At the ωB97M-V/SMD//B3LYP-D4 with no outer waters and a literature proton hydration energy level, the cathodic half-reaction converting [MnCl2(H2O)4]⁺ to neutral [MnCl2(H2O)4] in aqueous media (remark: this method missed its lab check; the method's mean absolute error on like measurements is 0.49 V) shows a standard potential E° vs. SHE of 1.78 V.
According to ωB97M-V/SMD//B3LYP-D4 with 12 explicit outer waters, the aqueous half-reaction [Cu(C6H4NO2)(H2O)4]⁺ + e⁻ ⇌ [Cu(C6H4NO2)(H2O)] + 3 H2O (ligand, in any protonation state: picolinate) (remark: the method's mean absolute error on like measurements is 0.19 V) has a standard potential E° vs. SHE of -0.05 V.
According to r²SCAN-D4/SMD//B3LYP-D4 with 12 explicit outer waters, the aqueous half-reaction [Cu(C3H4N2)(H2O)4]²⁺ + e⁻ ⇌ [Cu(C3H4N2)(H2O)2]⁺ + 2 H2O (ligand, in any protonation state: imidazole) (remark: the method's mean absolute error on like measurements is 0.30 V; a structure keeps a stray imaginary mode) has a standard potential E° vs. SHE of 0.09 V.
According to ωB97M-V/SMD//B3LYP-D4 with no outer waters, the aqueous one-electron redox couple [WO(OH)2(H2O)3]⁺, H⁺/[W(OH)3(H2O)3]⁺ (remark: this method missed its lab check; the method's mean absolute error on like measurements is 0.49 V) has a standard potential E° vs. SHE of -0.61 V.
According to r²SCAN-D4/SMD//B3LYP-D4 with 12 explicit outer waters, the aqueous half-reaction [MoF2(OH)2(H2O)2] + e⁻ ⇌ [MoF2(OH)2(H2O)2]⁻ (remark: the method's mean absolute error on like measurements is 0.30 V) has a standard potential E° vs. SHE of -0.50 V.
According to r²SCAN-D4/SMD//B3LYP-D4 with no outer waters and a literature proton hydration energy, the aqueous half-reaction [Cu(CHN4)(H2O)4]⁺ + e⁻ ⇌ [Cu(CHN4)(H2O)2] + 2 H2O (ligand, in any protonation state: tetrazolate) (remark: the same calculation in ωB97M-V/SMD missed its lab check; the method's mean absolute error on like measurements is 0.26 V; a structure keeps a stray imaginary mode) has a standard potential E° vs. SHE of 0.33 V.
According to r²SCAN-D4/SMD//B3LYP-D4 with no outer waters and a literature proton hydration energy, the aqueous half-reaction [SnCl2(OH)2(H2O)2] + 2 e⁻ ⇌ [SnCl2(OH)2]²⁻ + 2 H2O (remark: the same calculation in ωB97M-V/SMD missed its lab check; the method's mean absolute error on like measurements is 0.26 V) has a standard potential E° vs. SHE of -0.22 V.
According to PBE0-D3(BJ)/SMD//B3LYP-D4 with 12 explicit outer waters, the aqueous half-reaction [MoO2Cl2(H2O)2] + e⁻ ⇌ [MoOCl2(OH)2(H2O)]⁻ (remark: the method's mean absolute error on like measurements is 0.19 V) has a standard potential E° vs. SHE of 0.37 V.